When the (100) facet of Y₄AsTe₃ (space group I4/mmm) (6.0 Å slab) is calculated with PBEsol, the electron work function is 3.35 eV.
When ZnCd₂S₃ (space group Cm) is calculated with PBEsol, the median optical transition energy is 5.680 eV.
We ran HSE06 on the neutral point defect V_Cu (site 1 of 2) in Cu₆Mg₆Ca (space group C2/m) (calculated in a cell of 26 atoms) and found that its electronic DOS in a window of about ±0.4 eV centered on the Fermi energy is 0.336 states/eV per atom.
When the (110) facet of Hg₂CdTe₃ (space group F222) (4.5 Å slab) is calculated with HSE06 (remark: doubtful: it includes the strain energy of another functional's geometry), the surface energy γ is 0.09 J m-2.
We ran GAM on the (010) facet of Zn₂Ba₂PAsO (space group Cm) (8.1 Å slab) (remark: doubtful: it includes the strain energy of another functional's geometry) and found that its surface energy γ is 0.62 J m-2.
We ran LDA on the neutral point defect Seᵢ in SnSSe (space group P6₃mc) (24 atoms per supercell, pure elements as reference) (remark: doubtful) and found that its defect formation energy is 1.26 eV.
When the (110) facet of La₂AsTe (space group P4/mmm) (12.5 Å slab) is calculated with HSE06 (remark: doubtful), the electronic DOS in a window of about ±0.2 eV centered on the Fermi energy is 0.285 states/eV per atom.
When a neutral As vacancy (next to 4 Al) in InAl3P2As2 (space group P3m1) (32-atom cell) is calculated with r2SCAN (remark: doubtful: the moment doesn't fit the electron count, so bands are partly filled on this k-mesh), the cell spin magnetic moment is 0.778 μ_B and the largest local magnetic moment (spin contribution) is 0.077 μ_B.
When the point defect Sn_Sb in SrBa₂Sb₂ (space group P-3m1) (1 of 12 replaced) is calculated with PET-MAD-S 1.6+D3(BJ) (machine-learned potential), the energy of substitution is 1.70 eV.
When the (10-10) facet of Pt₂IrY₃Mg₃ (space group P-62m) (18.9 Å slab) is calculated with SG4, the electronic DOS in a window of about ±0.2 eV centered on the Fermi energy is 0.692 states/eV per atom.
When the (11-20) facet of Al₃AgNi (space group R3m) (4.2 Å slab) is calculated with r2SCAN, the slab thickness between the outermost nuclei is 2.955 Å and the closest atom–atom distance is 2.275 Å.
When a (110) film of WIr (about 8 Å thick ({100} on the underlying cubic axes), with Pt for the outermost Ir) is calculated with HSE06, the electron work function is 4.75 eV.
When the (001) facet of MoTiSi (space group Pnma) (16.1 Å slab) is calculated with r2SCAN, the electron work function is 4.43 eV.
We ran HSE12s on the (100) facet of LiRbCl₂ (space group P4/nmm) (4.7 Å slab) and found that its ionization potential is 7.66 eV.
When the point defect Pb_In in InZr₅ (space group P-62m) (1 of 6 replaced) is calculated with HSEsol, the electronic DOS in a window of about ±0.4 eV centered on the Fermi energy is 0.656 states/eV per atom.
When a sheet of TaW2SnS8 is calculated with BLYP, the electronic DOS in a window of about ±0.4 eV centered on the Fermi energy is 0.302 states/eV per atom.
We ran PBEsol+D3 on the (010) facet of ZnMgSe₂ (space group Pmc2₁) (7.1 Å slab) and found that its CBM depth below vacuum is 3.63 eV.
We ran vdW-DF-C09 on the (010) facet of MoW₄Ta₂ (space group Cm) (4.5 Å slab) and found that its electronic DOS in a window of about ±0.2 eV centered on the Fermi energy is 1.069 states/eV per atom.
We ran r²SCAN+rVV10 on CrRh3 (space group Pm-3m) and found that its electronic DOS in a window of about ±0.2 eV centered on the Fermi energy is 0.961 states/eV per atom, its Fermi velocity averaged over the Fermi surface is 5.167 10⁵ m/s, its spin polarization P close to the Fermi level is 23.34 % and its largest local magnetic moment (spin contribution) is 2.752 μ_B.
When the (100) facet of ZnCo₂Sc₂ (space group Immm) (11.8 Å slab) is calculated with HSE06 (remark: doubtful: it includes the strain energy of another functional's geometry), the surface energy γ is 1.75 J m-2.
When the point defect Fe_Sn in stannite-type silver zinc tin sulfide (1 of 4 replaced) is calculated with HSE06, the calculated largest energy gap near the Fermi level is 1.224 eV, the calculated energy gap between occupied and unoccupied states is 0.000 eV, the cell spin magnetic moment is 4 μ_B and the largest local magnetic moment (spin contribution) is 3.795 μ_B.
We ran PET-OMat-S (machine-learned potential) on AlW₄Ta₅ (space group P4/mmm) and found that its volume per atom is 17.1 A^3/atom.
When the neutral point defect Sb_Ga (site 2 of 3) in Al₂Ga₅Sb₇ (space group P1) (calculated in a cell of 28 atoms) is calculated with PBEsol, the average outward movement of the atoms coordinating the defect site is 0.266 Å and the largest displacement magnitude among host-lattice atoms is 0.283 Å.
When the point defect Sn_Ga (site 2 of 3) in Ga₄AuPd₃Ca₂ (space group C222) (1 of 12 replaced) is calculated with OFR2 (remark: doubtful: the cells may differ in a second way, such as a distortion that only some of them made, so their differences needn't come from the stated change), the electronic DOS in a window of about ±0.4 eV centered on the Fermi energy is 0.495 states/eV per atom.
We ran r2SCAN on the point defect Mg_Hf in HfGeO₄ (hafnium germanate) (space group I4₁/a) (1 of 4 replaced) and found that its cell parameter a is 4.856 Å, its c-axis lattice parameter is 10.56 Å, its ⟨dNN⟩ (dopant site, 8-fold coordination) is 2.239 Å and its volume change per atom is 0.456 %.
We ran r2SCAN on Pd₇MgSb₂As₂ (space group C2/m) and found that its cell parameter a is 5.510 Å, its b lattice parameter is 5.510 Å, its c-axis lattice parameter is 15.30 Å, its ρ is 8.448 g/cm³, its mean nearest-neighbour distance is 2.534 Å and its conventional unit-cell parameter β is 100.3 °.
We ran MACE-MPA-0 (machine-learned potential) on the point defect Zr_In (site 2 of 2) in InGd₃O₆ (space group R-3) (1 of 4 replaced) and found that its energy of substitution is -4.54 eV.
When the (010) facet of NiFeY₂Ge₄ (space group Amm2) (6.1 Å slab) is calculated with r2SCAN (remark: doubtful: the cells may differ in a second way, such as a distortion that only some of them made, so their differences needn't come from the stated change), the electron work function is 4.19 eV.
We ran HSE06 on the (100) surface of Pb2SeTe (space group Pmmn) (8.8 Å film) and found that its ionization potential is 4.89 eV.
We ran r²SCAN+D3(BJ)-ATM on the point defect Mo_Ta in TaHfSe (space group P4/nmm) (1 of 8 replaced) and found that its electronic DOS in a window of about ±0.4 eV centered on the Fermi energy is 0.493 states/eV per atom.
We ran r2SCAN on the point defect Ge_As in a sheet of AsP (with 12.5% germanium) and found that its thickness between the outermost atoms is 1.516 Å, its ⟨dNN⟩ (dopant site, 3-fold coordination) is 2.385 Å and its change in the in-plane area per atom is 1.580 %.
We ran HSE06 on Mg14AlSn (space group Amm2) (remark: doubtful) and found that its electronic DOS in a window of about ±0.4 eV centered on the Fermi energy is 0.366 states/eV per atom.